Formula; Symmetry; Case; Method; Volume [Å³/atom]
TaNbSi2; R-3m; at 10 GPa; GGA-PBEsol; 16